Formula	System	Theory	Remark	Result
low-density a-InGaZnO<sub>4</sub> (ρ = 5.24 g/cm³)	In atom (with a share of the trapped electrons; neighbours O at 2.07, 2.12 and 2.23 Å; nearest metal Ga at 2.67 Å; 1.41 Å from the defect) at an O vacancy (charge 0; the missing O was bonded to 1 In, 1 Ga and 1 Zn; nearest metals In at 1.4 Å, Ga at 1.4 Å, Zn at 2.6 Å, Zn at 3.4 Å and Zn at 3.5 Å)	HSE06 on r2SCAN geometries	such values missed their lab check, which had only other elements; a learned potential made the glass	quadrupole coupling constant C_Q of ¹¹⁵In 407 MHz; η<sub>Q</sub> 0.86
amorphous HfO<sub>2</sub> with 6.7 OH/nm²	inhibitor layer of (dimethylamino)trimethylsilane (bound by SiMe3(NMe2) + H* → SiC3H9* + C2H7N), 1.19 nm² cell	HSE06-D3(BJ)//r2SCAN+rVV10	r2SCAN+rVV10 missed its lab check on layers' densities and losses; one patch of a glass that a learned potential made; sensitive to the site	differential reaction energy per molecule between coverages of 0 and 0.8 nm⁻² -1.08 eV; differential reaction energy per molecule between coverages of 0.8 and 1.7 nm⁻² -1.20 eV; differential reaction energy per molecule between coverages of 1.7 and 2.5 nm⁻² -0.88 eV; differential reaction energy per molecule between coverages of 2.5 and 3.3 nm⁻² -0.58 eV
amorphous SiO<sub>2</sub> with 4.1 OH/nm²	reaction [C2H2N3]* + MoO2Cl2 → Cl* + [C2H2N3]MoO2Cl at a full inhibitor layer of 1,2,4-triazole (bound by triazole + OH* → C2H2N3* + H2O; 3.4 per nm²), 1.45 nm² cell	optB88-vdW//r2SCAN+rVV10	not checked against measurements; from a constrained structure, not a true saddle; one patch of a glass that a learned potential made; the slab has a lower form	apparent activation energy relative to the separated reactants 0.58 eV; activation energy E<sub>a</sub> referenced to the adsorbed state 1.68 eV
(2×2)-O/Ru(0001) (0.25 ML, hcp hollow)	surface O atom (bonded to Ru, and to P of the adsorbate; 0.9 Å above the adsorbate-free surface's top heavy atom) beside reacted PCl3 (split into ClP (on O and Ru) and 2 × Cl (on Ru)), coverage 0.99 per nm²	r2SCAN ΔSCF on r2SCAN+rVV10 geometries	its lab check passed, but had no case like this; other products may be lower	O 1s binding energy (referenced to the Fermi level, calibrated to one measured line) 529.69 eV